Simulation summary

Formula; Space group; System; Method; Remark; Result
monoclinic AuAl; P21/m; O at a vacancy of Au near Au on Al's site, replacing one 2e Al atom whose nearest neighbor is Au at 2.61 Å, cell with β = 92°; RPBE; "not checked against measurements; may depend on the cell's size"; formation energy relative to that of interstitial O next to a vacancy of Al, vacancy on the 2e Al site whose nearest neighbor is Au at 2.61 Å -1.16 eV
wurtzite AlN; P63mc; Sc on Al's site next to Zr on Al's site, charge -1, spin 1, about Cs symmetry; HSE06; -; "net spin on all the Al atoms 0.29 electrons; net spin on all the N atoms 0.41 electrons; net spin on all the Sc atoms 0.45 electrons; net spin on all the Zr atoms 0.84 electrons"
indium gallium oxide (amorphous, 1 In per 1 Ga); -; "O atom (bonded to 3 In and 1 Ga; to 2 In and 1 Ga without the defect; 2.74 Å from the defect) at interstitial H (charge -1; as H on metal; nearest metals Ga at 1.5 Å, Ga at 1.7 Å, Ga at 2.9 Å, In at 3.0 Å and In at 3.3 Å)"; HSE06 on r2SCAN geometries; "such values missed their lab check; a learned potential made the glass; usually not the lowest form at this charge"; quadrupole coupling C_Q of ¹⁷O 2.20 MHz
amorphous In-Ga-Zn-O (In:Ga:Zn = 3:2:1); -; O atom (neighbours Ga at 1.91 Å (which has 5 O), In at 2.08 Å (5 O), In at 2.12 Å (6 O)), melt-quench model no. 3, without defects, 1 eV smearing, energy calibration from the experimental ZnO peak position; LAK with a full core hole on r2SCAN geometries; "not checked against measurements; a learned potential made the glass"; "peak cross-section of the O K-edge absorption (1st of 3 peaks) 1.12 Mb; peak cross-section of the O K-edge absorption (2nd of 3 peaks) 0.71 Mb; peak cross-section of the O K-edge absorption (3rd of 3 peaks) 0.38 Mb"